gas-phase dissociative ionization e⁻ + SnPhCl3 → SnPhCl2 + Cl⁺ + 2 e⁻ by ωB97M-V//ωB97X-D3(BJ) (remark: not checked against measurements) → reaction threshold energy from thermochemistry at 0 K 16.75 eV
gas-phase PF3⁺ formation via e⁻ + Rh(PF3)4 → Rh(PF3)3 + PF3⁺ + 2e⁻ by r²SCAN-D4//ωB97X-D3(BJ) (remark: not checked against measurements) → reaction threshold energy from thermochemistry at 0 K 12.48 eV
PbBr2 + Br⁻ channel of DEA to gaseous PbBr3 by PBE0-D3(BJ)//ωB97X-D3(BJ) (remark: not checked against measurements) → reaction threshold energy from thermochemistry at 0 K -2.29 eV
the gas-phase dissociative ionization e⁻ + B(O)Me → BMe⁺ + O + 2 e⁻ by r²SCAN-D4//ωB97X-D3(BJ) (remark: not checked against measurements) → reaction threshold energy from thermochemistry at 0 K 17.80 eV
the gas-phase dissociative ionization e⁻ + Si(SiMe3)F2 → SiF2⁺ + SiMe3 + 2 e⁻ by r²SCAN-D4//ωB97X-D3(BJ) (remark: not checked against measurements) → reaction threshold energy from thermochemistry at 0 K 12.01 eV
gas-phase dissociative electron attachment e⁻ + c-C4F8O → C4F7O⁻ (SMILES F[C]1OC(F)(F)C(F)(F)C1(F)F) + F, parent molecule: octafluorotetrahydrofuran by r²SCAN-D4//ωB97X-D3(BJ) (remark: not checked against measurements) → reaction threshold energy from thermochemistry at 0 K 2.98 eV
the gas-phase ion-pair formation e⁻ + CoF2(OH) → CoF(OH)⁺ + F⁻ + e⁻ by B2GP-PLYP-D3(BJ)//ωB97X-D3(BJ) (remark: not checked against measurements) → reaction threshold energy from thermochemistry at 0 K 9.80 eV
electron-induced dipolar dissociation of gaseous FeF2(CO)4 into F⁻ and FeF(CO)4⁺ by PBE0-D3(BJ)//ωB97X-D3(BJ) (remark: not checked against measurements; a ground state's spin is unsure) → reaction threshold energy from thermochemistry at 0 K 7.76 eV
gas-phase dissociative electron attachment e⁻ + MoMeCl → MoCl⁻ + CH3 by r²SCAN-D4//ωB97X-D3(BJ) (remark: not checked against measurements; a ground state's spin is unsure) → reaction threshold energy from thermochemistry at 0 K 1.05 eV
reaction TaCl5(PH3)(g) + e⁻ → TaCl5⁺(g) + PH3(g) + 2e⁻ by r²SCAN-D4//ωB97X-D3(BJ) (remark: not checked against measurements) → reaction threshold energy from thermochemistry at 0 K 10.67 eV
the gas-phase dissociative ionization e⁻ + Me2S2 → CH3SSCH2⁺ (rearranged) + H + 2 e⁻, parent molecule: dimethyl disulfide by r²SCAN-D4//ωB97X-D3(BJ) (remark: not checked against measurements) → reaction threshold energy from thermochemistry at 0 K 10.74 eV
the gas-phase dissociative electron attachment e⁻ + Zn(NiPr2) → Zn + NiPr2⁻ by B2GP-PLYP-D3(BJ)//ωB97X-D3(BJ) (remark: not checked against measurements) → reaction threshold energy from thermochemistry at 0 K -0.18 eV
the gas-phase ion-pair formation e⁻ + RuCp(dmpd) → Ru(dmpd)⁺ + Cp⁻ + e⁻, dmpd: 2,4-dimethylpentadienyl by ωB97M-V//ωB97X-D3(BJ) (remark: not checked against measurements) → reaction threshold energy from thermochemistry at 0 K 9.16 eV
the gas-phase dissociative electron attachment e⁻ + Zn(OSiMe3)2 → Zn(OSiMe3)⁻ + OSiMe3 by ωB97M-V//ωB97X-D3(BJ) (remark: not checked against measurements) → reaction threshold energy from thermochemistry at 0 K 2.45 eV
gas-phase dissociative ionization e⁻ + ZrCpF → ZrCp⁺ + F + 2 e⁻ by B2GP-PLYP-D3(BJ)//ωB97X-D3(BJ) (remark: not checked against measurements) → reaction threshold energy from thermochemistry at 0 K 12.36 eV
the gas-phase dissociative electron attachment e⁻ + InHMe2 → InHMe + CH3⁻ by B2GP-PLYP-D3(BJ)//ωB97X-D3(BJ) (remark: not checked against measurements) → reaction threshold energy from thermochemistry at 0 K 2.71 eV
the gas-phase dissociative ionization e⁻ + SeOCl2 → SeOCl⁺ + Cl + 2 e⁻ by B2GP-PLYP-D3(BJ)//ωB97X-D3(BJ) (remark: not checked against measurements) → reaction threshold energy from thermochemistry at 0 K 11.59 eV
gas-phase electron-impact dissociative ionization SiF2Br2 + e⁻ → F⁺ + SiFBr2 + 2e⁻ by CCSD(T)//ωB97X-D3(BJ) (remark: not checked against measurements) → reaction threshold energy from thermochemistry at 0 K 24.01 eV
the gas-phase dissociative ionization e⁻ + nPrCOOH → CH3CH2CH2CO2 + H⁺ + 2 e⁻, parent molecule: butyric acid by B2GP-PLYP-D3(BJ)//ωB97X-D3(BJ) (remark: this method's mean absolute error is over its lab check's limit) → reaction threshold energy from thermochemistry at 0 K 18.15 eV
the gas-phase dissociative electron attachment e⁻ + InMe(OiPr) → InMe + OiPr⁻ by B2GP-PLYP-D3(BJ)//ωB97X-D3(BJ) (remark: not checked against measurements) → reaction threshold energy from thermochemistry at 0 K 0.18 eV
gas-phase ion-pair formation e⁻ + W(iPr)Cl5 → WCl5⁻ + iPr⁺ + e⁻ by r²SCAN-D4//ωB97X-D3(BJ) (remark: not checked against measurements) → reaction threshold energy from thermochemistry at 0 K 5.07 eV
the gas-phase dissociative ionization e⁻ + AlMeI → AlI⁺ + CH3 + 2 e⁻ by ωB97M-V//ωB97X-D3(BJ) (remark: not checked against measurements) → reaction threshold energy from thermochemistry at 0 K 10.17 eV
the gas-phase dissociative electron attachment e⁻ + In(OH2) → In⁻ + H2O by B2GP-PLYP-D3(BJ)//ωB97X-D3(BJ) (remark: not checked against measurements; an atom's spin-orbit lowering may be too small) → reaction threshold energy from thermochemistry at 0 K -0.10 eV
RhClBr⁻ + Br dissociation channel of electron attachment to an isolated RhClBr2 molecule by PBE0-D3(BJ)//ωB97X-D3(BJ) (remark: not checked against measurements; a ground state's spin is unsure) → reaction threshold energy from thermochemistry at 0 K -1.58 eV
the gas-phase dissociative ionization e⁻ + GeCl3(NHMe) → GeCl3⁺ + NHMe + 2 e⁻ by ωB97M-V//ωB97X-D3(BJ) (remark: not checked against measurements) → reaction threshold energy from thermochemistry at 0 K 11.77 eV
gas-phase dissociative ionization e⁻ + GeMe3(NHMe) → GeMe3 + NHMe⁺ (rearranged) + 2 e⁻ by PBE0-D3(BJ)//ωB97X-D3(BJ) (remark: not checked against measurements) → reaction threshold energy from thermochemistry at 0 K 9.44 eV
dissociative electron capture by gaseous CH2FCH2F to give CH2F⁻ and CH2F, parent molecule: 1,2-difluoroethane by CCSD(T)//ωB97X-D3(BJ) (remark: not checked against measurements) → reaction threshold energy from thermochemistry at 0 K 3.73 eV
gas-phase dissociative electron attachment e⁻ + InCl(NEtMe) → InCl + NEtMe⁻ by ωB97M-V//ωB97X-D3(BJ) (remark: not checked against measurements) → reaction threshold energy from thermochemistry at 0 K -0.06 eV
SnCl2 + Cl⁻ channel of DEA to gaseous SnCl3 by PBE0-D3(BJ)//ωB97X-D3(BJ) (remark: not checked against measurements) → reaction threshold energy from thermochemistry at 0 K -1.61 eV
gas-phase ion-pair formation e⁻ + SiMe2(NEt2) → SiMe(NEt2)⁺ + CH3⁻ + e⁻ by CCSD(T)//ωB97X-D3(BJ) (remark: not checked against measurements) → reaction threshold energy from thermochemistry at 0 K 9.39 eV
the gas-phase dissociative electron attachment e⁻ + SiH2F2 → SiH2F⁻ + F by B2GP-PLYP-D3(BJ)//ωB97X-D3(BJ) (remark: not checked against measurements) → reaction threshold energy from thermochemistry at 0 K 5.43 eV
gas-phase ion-pair formation e⁻ + MeCN → CMe⁻ + N⁺ + e⁻, parent molecule: acetonitrile by ωB97M-V//ωB97X-D3(BJ) (remark: not checked against measurements) → reaction threshold energy from thermochemistry at 0 K 23.28 eV